DFT results

ωB97X-D3(BJ) run on IrH(CO)4···CH3 pre-reaction complex for gas-phase abstraction leading to Ir(CO)4 + CH4, total electron spin 1/2 finished: Ir–H separation for the bond that undergoes scission in the reaction = 1.62 angstrom, Mayer bond index of the Ir-H bond that the reaction cleaves = 0.76, carbon–hydrogen distance for the bond that the reaction forms = 3.76 angstrom, Mayer bond order (MBO) of the C–H bond created during the reaction = 0.00